Computed values

1. amorphous SiO2 surface with an OH density of 4.1 nm⁻², reaction O-H* + Ru(EtCp)2 → O-Ru(EtCp)* + EtCpH (Ru(EtCp)2 = bis(ethylcyclopentadienyl)ruthenium) at a full inhibitor layer of 1,3-dimethylimidazol-2-ylidene (bound by IMe + H* → C5H9N2*; 0.7 per nm²), 1.45 nm² of surface per supercell: ωB97M-V//r2SCAN+rVV10 (remark: not checked against measurements; one patch of a glass that a learned potential made; the slab has a lower form) energy of the transition state with respect to the separated reactants 1.34 eV, barrier height measured from the adsorbed state 2.39 eV, reaction energy to the adsorbed products, relative to the separated reactants 0.31 eV, ΔE_rxn (separated reactants → separated products) 2.03 eV